| Compound | Method | Remark | Result |
|---|---|---|---|
| lone O₂ molecule on free-standing graphene with a one-ring nanopore of six missing atoms | RPBE-D3(0) on r²SCAN+rVV10 geometries | r2SCAN+rVV10 missed its lab check on the few such cases measured; one such state, which may not be the lowest | reaction energy for dissociative chemisorption from the gas phase -9.26 eV |
| one CO₂ molecule on freestanding h-BN monolayer with a 13-atom hole formed by removing the three rings about one B, its 9 dangling-bond rim atoms each capped by one H | HSE06-D3(BJ) on r²SCAN+rVV10 geometries | r2SCAN+rVV10 missed its lab check on the few such cases measured; partly strain, at r2SCAN+rVV10's lattice constant; only a gas that has settled in a well meets a barrier | potential energy at the permeation saddle point relative to infinite gas–sheet separation -0.104 eV |